{"compound": "Bi3SbTe6", "space_group": "R-3m", "system": "interstitial Cu, an ordered alloy", "method": "r²SCAN+rVV10", "net atomic charge of Cu from Bader analysis, defect charge state +1 [e]": 0.19}